With r²SCAN, we obtain for substitutional O on the C site at the Si core of the Lomer edge dislocation in cubic SiC in F-43m (Burgers vector 1/2⟨110⟩, line along ⟨110⟩, glide plane (001), core structure: 5/7 ring, one defect per 12.3 Å of line) (remark: the crystal between the cell's cores is strongly sheared) a dNN(O), bulk, q = +2 of 2.00 angstrom and a Lowdin charge of O, bulk defect in charge state +2 of -0.68 e.